DFT results

Within r²SCAN on r²SCAN+rVV10 geometries, a surface Ni atom (bonded to 4 Si, and to Cl of the adsorbate; 0.1 Å above the adsorbate-free surface's top heavy atom) beside reacted AlMeCl2 (split into AlCl2 (on Ni and Si) and CH3 (on Si)) on clean (010) face of orthorhombic NiSi (Pnma, shortest axis b) (adsorbed at an areal density of 0.89/nm²) (remark: the thin slab distorts; the surface is metastable, as it has a lower form; other products may be lower) is found to have a ground-state Bader charge of Ni of -0.35 e and a final-state partial charge on Ni from Bader analysis, including the charge of the core hole of 0.01 e.